r2SCAN+U gives Ta₂CrO₅N (Cmmm) a ⟨q_Bader⟩(Cr) of 1.90 e, a ⟨q_Bader⟩(Ta) of 2.96 e, a ⟨q_Bader⟩(O) of -1.27 e and a ⟨q_Bader⟩(N) of -1.47 e.
r2SCAN+rVV10 predicts that BaRuSnP (P4/nmm) has a hyperbolic window width of 0.28 eV and a mean ε2 over 800–2500 nm (interband only, no Drude term) of 14.